| Formula | Case | Method | Remark | d_avg of the bonds involved in the stretching mode [Å] |
|---|---|---|---|---|
| Si(100)-(2×1), with one H on each dimer atom | band of the C-C stretch of CH3 bonded to C (mixed with the rock of CH3 bonded to N; rock of CH3 bonded to C; one mode per cell) at the reacting site after the step Si-H* + Hf(NEtMe)4 → Si-NEtMe* + HfH(NEtMe)3, 1.2 nm² cell | rev-vdW-DF2 | the product may have lower forms | 1.526 |
| amorphous SiO₂ slab bearing 4.1 OH per square nanometer of surface | band of the O-H stretch of hydrogen-bonded OH bonded to Si (the lower in wavenumber of 2 such; one mode per cell), cell area 1.5 nm² | PBEsol | one small patch, and a learned potential made the glass | 1.000 |
| β-Si₃N₄(0001) (NH₂: 6.0 nm⁻², NH: 6.0 nm⁻²) | band of the N-H stretch of weakly hydrogen-bonded NH bonded to two Si (one mode per cell) at the reacting site after the step N-H* + Si(nPr)Cl3 → N-Si(nPr)Cl2* + HCl, cell area 1.5 nm² | PBEsol | the product may have lower forms | 1.031 |